Computed values

Q: What does rVV10 give for ordered In₀.₅Ga₀.₅S₀.₅Se₀.₅ (Cm)?
A: The ΔEf is -0.6 eV atom⁻¹.

Task: estimate the SevenNet-l3i5 (machine-learned potential) result for WCuAl (P3₁12).
Answer: ΔEf 0.0 eV atom⁻¹